| formula | space group | theory | result |
|---|---|---|---|
| Sr$_8$As$_5$P | I$\bar{4}$ | HSE | computed VBM–CBM gap 0.0 eV |
| C$_{13}$H$_{12}$ClN$_3$O$_3$S | P$\bar{1}$ | r²SCAN + spin-orbit coupling | spin splitting of the valence band 0.00 meV; coefficient α of the SOC-induced valence-band spin splitting 0.00 eV Å; conduction-electron spin splitting 0.00 meV; conduction-band spin-splitting constant α 0.00 eV Å |
| Fe$_7$Ga | I4/mmm | r²SCAN | spectral width of the indefinite-permittivity range 0.00 eV; mean imaginary part of the interband dielectric function from 800 to 2500 nm 44 |
| Ba$_3$Rh$_2$Zn$_4$ | C2/m | r²SCAN | unscreened intraband plasma energy 3.37 eV; smallest eigenvalue of the unscreened plasma frequency tensor 2.67 eV; lowest plasmon energy ħω_pl 9.25 eV; plasmonic FOM (−Re ε/Im ε) at 633 nm 0.15; α$_s$ (opaque sample) 43 %; fraction of daylight transmitted by a 10-nm-thick film 28 % |
| CaEuTi2N4 | Pmm2 | r²SCAN | spontaneous magnetization 0.74 T; spin polarisation P(E$_F$) 82 % |
| Cs$_3$AmF$_8$ | I4/mmm | r²SCAN shifted to the HSE06 gap | long-wavelength refractive index 1.60; ε$_∞$ 2.57; n(589 nm) 1.65; long-wavelength Δn 0.010; birefringence at a wavelength of 589 nm 0.020; energy at which direct absorption first reaches 1 per micrometre 3.05 eV |
| Cu15InAl4 | P4/mmm | r²SCAN | absorptive part of the interband relative permittivity at 0.5 eV 40; absorptive part of the interband relative permittivity at 0.75 eV 9.1; absorptive part of the interband relative permittivity at 1 eV 3.7; absorptive part of the interband relative permittivity at 1.25 eV 2.1; absorptive part of the interband relative permittivity at 1.5 eV 1.4; absorptive part of the interband relative permittivity at 2 eV 2.1 |
| Zr$_8$ON$_2$ | C2/m | r²SCAN | average Zr Bader charge 0.68 e; average O Bader charge -1.51 e; average N Bader charge -1.97 e |
| Au$_3$Ge | Pmmn | r²SCAN | density of states at the Fermi level with spin-orbit coupling 0.28 per eV per atom |
| RbMgSn | C2/m | r²SCAN | distance between the nearest magnesium and tin atoms 2.89 Å; distance between the nearest rubidium and tin atoms 3.60 Å |
| ScAu$_6$Si$_2$ | P4/mmm | r²SCAN | resistivity × MFP, worst axis 15.0 ×10⁻¹⁶ Ω m² |
| Ba$_3$Rh$_7$Zn$_2$ | R$\bar{3}$m | r²SCAN | spectral width of the indefinite-permittivity range 0.00 eV; mean imaginary part of the interband dielectric function from 800 to 2500 nm 46 |
| CaZrPd2 | P4/mmm | r²SCAN | C11 139 GPa; C12 73.0 GPa; C13 50.0 GPa; C33 129 GPa; C44 25.2 GPa; C66 40.9 GPa |
| K$_2$MgZnF$_6$ | P4/mmm | r²SCAN | mean Bader basin volume V$_{Bader}$ of K 17.2 Å3; mean Bader basin volume V$_{Bader}$ of Mg 4.4 Å3; mean Bader basin volume V$_{Bader}$ of Zn 8.3 Å3; mean Bader basin volume V$_{Bader}$ of F 13.7 Å3 |
| AgRuH$_2$Cl$_8$ | P$\bar{1}$ | HSE | computed VBM–CBM gap 0.8 eV |
| (NH4)2SnF6 | P-3m1 | r²SCAN+rVV10 | E$_{form}$ -1.5 eV per atom |